AuPdSn<sub>2</sub>Sr in P4/nmm, #129 by r2SCAN → lattice constant a 4.687 Å, lattice constant c 10.94 Å, density 8.684 g/cm³, mean distance to the nearest neighbour 2.854 Å, shortest distance between two atoms 2.637 Å
HfMoO<sub>8</sub>V<sub>2</sub> in Cmm2, #35 by v2-sregTM → net magnetic moment 0.2 μB per atom
BiNa<sub>2</sub>SbTe<sub>4</sub> in P2/m, #10 by r2SCAN → lattice constant a 7.696 Å, lattice constant b 4.447 Å, lattice constant c 8.001 Å
FeLa in R-3m, #166, Zr<sub>La</sub> center, 1 in 14 by PBEsol → lattice constant a 3.925 Å, lattice constant c 20.82 Å, mean distance from the doped site to its 6 nearest neighbours 2.720 Å, change in volume per atom -2.626 %
Al<sub>2</sub>GeTe in I-42d, #122 by PBEsol → elastic Debye temperature 298.7 K
MnRu2Sb in Fm-3m, Sc substituting for Mn, 1 in 8 by vdW-DF-cx → density of states within about 0.4 eV of the Fermi level 0.505 states/eV per atom, spin polarisation near the Fermi level 87.81 %, net spin moment of the cell 28.08 μB, largest spin moment on one atom 3.420 μB
AgAlZr in Cmcm, #63, (001) surface plane, 10.8 Å film by HISS (remark: doubtful: it includes the strain energy of another functional's geometry) → surface energy 1.5 J/m²
Hf3GaN in Cmcm by HSE06 (remark: doubtful: it includes the strain energy of another functional's geometry) → formation energy -1.1 eV per atom
Co<sub>2</sub>NbTe<sub>3</sub> in P2<sub>1</sub>/m, #11, neutral Co<sub>i</sub> center, 24-atom cell by HSE06 → density of states within about 0.4 eV of the Fermi level 0.164 states/eV per atom, spin polarisation near the Fermi level -22.38 %, net spin moment of the cell 12.64 μB, largest spin moment on one atom 1.992 μB
Al<sub>4</sub>Ge<sub>2</sub>RhY<sub>2</sub> in I4/mmm, #139, (100) surface plane, 6.2 Å film by N12 (remark: doubtful: it includes the strain energy of another functional's geometry) → surface energy 1.5 J/m²
LaIrPtSi2 in P4/nmm, (100) surface, 6.3 Å film by PBEsol → surface energy 1.8 J/m²
Pd<sub>4</sub>W, (001)-cut slab, about 8 Å thick, with Ag for the outermost Pd by HSE06 → work function 4.2 eV
InSb3SeTe5 in R3m by rev-vdW-DF2 → density of states within about 0.4 eV of the Fermi level 0.185 states/eV per atom
BrI<sub>2</sub>NbO in C2, #5 by LDA (remark: doubtful: it includes the strain energy of another functional's geometry) → formation energy -1.8 eV per atom
TiTa6Nb2 in P-3m1, (11-20) surface, 4.6 Å film by MACE-MPA-0 (machine-learned potential) → surface energy 2.1 J/m²
Ag<sub>4</sub>Ba<sub>2</sub>GeSn<sub>3</sub> in P-4m2, #115 by BEEF-vdW → density of states within about 0.4 eV of the Fermi level 0.492 states/eV per atom
ilmenite-type ZnTiO3 in R-3, Ni substituting for Zn, 25% Ni by PBEsol+SOC → net spin moment of the cell 1.996 μB, largest spin moment on one atom 1.515 μB, largest orbital moment on one atom, in size 0.149 μB
Cd<sub>2</sub>Hg<sub>2</sub>SSe<sub>3</sub> in Pm, #6, Cl<sub>Se</sub> center (site 1 of 3), 1 in 12 by r2SCAN → substitution energy -0.1 eV
Cu<sub>3</sub>Ni in P-6m2, #187, (11-20) surface plane, 5.0 Å film by PET-OMat-S (machine-learned potential) → surface energy 1.9 J/m²
TaSn3S2Se6 in P2/m by rVV10 → formation energy -0.4 eV per atom
rhombohedral arsenic telluride, two-dimensional structure, 3 layers by HISS+SOC → computed smallest direct gap 0.620 eV, hole mass (harmonic mean over directions) 0.244 m_e [observed: bulk As2Te3 (monoclinic, C2/m): band gap 1.0 eV (0 K)]
AgF<sub>4</sub>Pd in P2<sub>1</sub>/c, #14, (001) surface plane, 5.6 Å film by HISS+SOC (remark: doubtful: a missing or small moment may come from starting with too little spin, or none) → density of states within about 0.2 eV of the Fermi level 0.537 states/eV per atom
Fe<sub>2</sub>InNb in Fm-3m, #225, (110) surface plane, 4.3 Å film by r2SCAN → mean distance to the nearest neighbour 2.601 Å, distance between the film's outermost nuclei 3.220 Å, shortest distance between two atoms 2.542 Å
tantalum tetrachloride (TaCl<sub>4</sub>) in C2/m, #12 by PBEsol → computed gap between filled and empty levels 1.097 eV
HfZr4CN4 in Imm2, (010) surface, 6.8 Å film by HSE03 (remark: doubtful) → density of states within about 0.2 eV of the Fermi level 0.194 states/eV per atom
Ca<sub>3</sub>Sr<sub>4</sub> in I4/mmm, #139, (110) surface plane, 9.7 Å film by r2SCAN+SOC → density of states within about 0.2 eV of the Fermi level 1.488 states/eV per atom
SbSiTe3 in R-3 by PBEsol+D3(BJ) (remark: doubtful: it includes the strain energy of another functional's geometry) → formation energy 0.0 eV per atom
CoIr in P-3m1, #164, (10-11) surface plane, 4.4 Å film by PET-OMat-S (machine-learned potential) → surface energy 2.7 J/m²
Ba<sub>2</sub>ClInO<sub>3</sub> in P4/nmm, #129, (100) surface plane, 6.3 Å film by HISS → ionization potential 5.8 eV
S<sub>3</sub>SeSnTi in P3m1, #156, neutral V<sub>Ti</sub> center (next to 3 S and 3 Se), 36-atom cell by PBE0 → computed widest gap near the Fermi level 1.512 eV, computed gap between filled and empty levels 1.512 eV
N<sub>4</sub>V<sub>3</sub>W<sub>3</sub> in P4mm, #99, neutral Vac<sub>N</sub> center (site 1 of 4), 40-atom cell by PBEsol → density of states within about 0.4 eV of the Fermi level 0.507 states/eV per atom
Mo<sub>3</sub>Zn in Pm-3n, #223, Cd<sub>Zn</sub> center, 1 in 8 by r2SCAN → density of states within about 0.4 eV of the Fermi level 0.662 states/eV per atom